Q: What does HSE06 on r²SCAN+rVV10 geometries give for vacancy-compensated layered hexagonal Al0.75Sc0.25N held flat, 2.08% of the cation sublattice and 2.08% of the N sublattice vacant (no applied stress, one SQS realization with cell contents Al35Sc12N47) (remark: this method missed its lab check)?
A: The calculated band gap (counting any defect levels) is 2.3 eV.

Q: What does HSE06 on r²SCAN+rVV10 geometries give for (Sr, Si)-codoped w-GaN with Sr on 8.33% and Si on 8.33% of cation sites (zero stress, one Ga40Sr4Si4N48 SQS supercell, coherent switching path through the planar layered-hexagonal structure)?
A: The calculated band gap (at the transition state) is 2.4 eV.

Task: estimate the HSE06 on r²SCAN+rVV10 geometries result for Ga-doped polar orthorhombic Hf0.5Zr0.5O2 (Pca2₁) with Ga on 12.5% of cation sites and charge-compensating vacancies on 3.12% of O sites (lattice-matched to the polar phase's (111) plane under -2% biaxial strain, own minimum-energy orientation, cation disorder from a single Hf14Zr14Ga4O62 SQS) (remark: not checked against measurements; the best-oriented polar phase is strongly distorted).
Answer: calculated band gap (counting any defect levels) 5.5 eV

Task: estimate the r²SCAN+rVV10 result for the antipolar Pbca phase of HfO2 with Ca and W substituted on 6.25% and 6.25% of the cation sites, respectively (no applied stress, one SQS realization with cell contents Hf28Ca2W2O64) (remark: not checked against measurements).
Answer: calculated band gap (counting any defect levels) 2.8 eV

Task: estimate the HSE06 result for m-HfO2 (P21/c) with 6.25% Se on the anion sublattice (relaxed lattice, Hf32O60Se4 simulation cell) (remark: not checked against measurements).
Answer: calculated band gap (counting any defect levels) 4.2 eV

Task: estimate the HSE06 on r²SCAN+rVV10 geometries result for wurtzite AlN alloyed with Fe at 16.7% of the cation sites (fully relaxed, one Al40Fe8N48 SQS, lowest unconstrained polarization switching pathway found for 48 f.u.) (remark: an electronic state is unsure).
Answer: calculated band gap (at the transition state) 2.4 eV

Q: What does HSE06 on r²SCAN+rVV10 geometries give for polar orthorhombic (Pca21) Hf0.25Zr0.75O2 with Ge on 3.12% of the cation sites (stress-free, one quasi-random Zr24Hf7GeO64 cell, lowest unconstrained path found for polarization reversal in 32 formula units)?
A: The calculated band gap (at the transition state) is 5.8 eV.

Q: What does HSE06 on r²SCAN+rVV10 geometries give for Pca2_1 HfO2:(Y,Ti) with 12.5% Y and 6.25% Ti on the cation sublattice and 3.12% charge-compensating V_O on the O sublattice (no applied stress, one SQS realization with cell contents Hf26Y4Ti2O62) (remark: not checked against measurements; the polar phase is strongly distorted)?
A: The calculated band gap (counting any defect levels) is 4.6 eV.